LiGaS2 in P-4m2
functional: PBEsol
mean electron mass: 0.24 electron masses

LiAgGa2S4 in I-42m, #121
functional: PBEsol
mean electron mass: 0.23 electron masses